Computed values

SiC [P6_3mc], interstitial He at the (5,3) triple Shockley stacking fault on the (0001) plane, 4H polytype, Zhdanov notation read towards the Si face, charge state 0, referenced to its most stable bulk site; r2SCAN (VASP) (remark: not checked against measurements); relative defect energy ΔE at a site neighbouring 4 C, 0.3 Å from the fault mid-plane on the cation-face side 1.094 eV; site energy at 0.3 Å from the fault center toward the anion face, next to 4 Si 0.576 eV; site energy at 2.4 Å from the fault center toward the cation face, next to 3 Si and 3 C -0.004 eV; relative defect energy ΔE at a site neighbouring 4 Si, 12.3 Å from the fault mid-plane on the cation-face side 0.595 eV